DFT results

1. PrMn2Ge2 in I4/mmm: r2SCAN volume 19.3 Å³/atom
2. Ba2ErSbO6 in Fm-3m, No. 225: r2SCAN0 (remark: 4f levels left out) computed least direct gap 7.16 eV